## Zr$_5$InPb$_3$ (space group P6$_3$/mcm), scandium on the zirconium site (Sc$_\text{Zr}$) (7-fold site), 1/20 substitution
r²SCAN results
electronic density of states near the Fermi level (within about 0.4 eV): 0.669 states/eV per atom

## Mg$_4$Au$_3$Ga (space group P4/mmm), tin on the gallium site (Sn$_\text{Ga}$), 1/4 substitution
PET-OMAD-S (machine-learned potential) results
substitution energy: 0.1 eV

## RbK3C4O4 (space group Amm2)
WC results
remark: doubtful: it includes the strain energy of another functional's geometry
alloy formation enthalpy from the I4/mmm parent compounds KCO and RbCO: 5.041 meV atom⁻¹

## Mg$_3$ZnGe$_2$O$_8$ (space group R$\bar{3}$m), indium on the germanium site (In$_\text{Ge}$), 1/4 substitution
r²SCAN results
substitution energy: 2.8 eV